ωB97M-V without VV10//ωB97X-D3(BJ) run on gaseous MoF5(NiPr2), name: (diisopropylamido)pentafluoromolybdenum finished: total dipole moment = 6.85 D
ωB97X-D3(BJ) run on gaseous ZrH3Cl finished: permanent dipole moment = 0.73 D
rev-vdW-DF2 run on gaseous Dy(C5Me5)2(C5HMe4) (C5HMe4 has SMILES Cc1c(C)c(C)[cH-]c1C), from the crystal with space group P-1, 4 formula units per primitive cell finished: total dipole moment = 2.98 D, mean distance between bonded dysprosium and carbon atoms = 2.650 Å
ωB97M-V without VV10//ωB97X-D3(BJ) run on gaseous Sb(tBu)Cl2, name: (tert-butyl)dichloroantimony finished: total dipole moment = 3.27 D
ωB97X-D3(BJ) run on gaseous IrH(SiHCl2)(C2H4)(acac), acac: acetylacetonate finished: permanent dipole moment = 5.77 D
rev-vdW-DF2 run on gaseous Al(C5H15N2Si)3 (C5H15N2Si has SMILES CN(C)[N-][Si](C)(C)C), from the crystal structure (P-1, Z = 4, primitive cell), In-analogue packing assumed (hypothetical) finished: total dipole moment = 1.88 D, mean distance between bonded aluminum and nitrogen atoms = 1.830 Å
ωB97X-D3(BJ) run on gaseous In(NH2NH) finished: permanent dipole moment = 1.26 D
ωB97X-D3(BJ) run on gaseous Sc(CH3C(O)O)Cl2 finished: permanent dipole moment = 4.67 D